compound & symmetry & expt. & theory & computed band gap [eV] \\
\hline
zirconium monosulfide & P4/nmm & ZrS (NaCl type, Fm-3m): band gap = 0 eV (a metal, no gap) & WC & 0.00 \\